## TiNbSiGe (space group Pmmm)
PBE results
electronic DOS in a window of about ±0.2 eV centered on the Fermi energy: 0.558 states/eV per atom

## Tl (space group Fm-3m), +3% shear strain between [001] and [110]
rSCAN results
electronic DOS in a window of about ±0.2 eV centered on the Fermi energy: 0.513 states/eV per atom
average Fermi velocity: 12.13 10⁵ m/s

## ZrMo₃N₄ (space group P3̄m1)
PBEsol results
electronic DOS in a window of about ±0.2 eV centered on the Fermi energy: 0.381 states/eV per atom

## rock-salt lanthanum arsenide (space group Fm3̄m), under 2 GPa pressure
WC results
remark: doubtful
electronic DOS in a window of about ±0.2 eV centered on the Fermi energy: 0.122 states/eV per atom

## SrNb₃S₆ (space group R3m)
PBE results
electronic DOS in a window of about ±0.2 eV centered on the Fermi energy: 0.754 states/eV per atom

## AuGaSeTe (space group P4mm)
r²SCAN results
electronic DOS in a window of about ±0.2 eV centered on the Fermi energy: 0.435 states/eV per atom
average Fermi velocity: 7.204 10⁵ m/s

## LuNbSi₂ (space group Pmc2₁)
r²SCAN+SOC results
electronic DOS in a window of about ±0.2 eV centered on the Fermi energy: 0.235 states/eV per atom

## PtAu (space group P-6m2), +2.25% biaxial strain in the (0001) plane
r²SCAN results
remark: doubtful
electronic DOS in a window of about ±0.2 eV centered on the Fermi energy: 0.520 states/eV per atom
strain-induced change in total energy: 14.45 meV per atom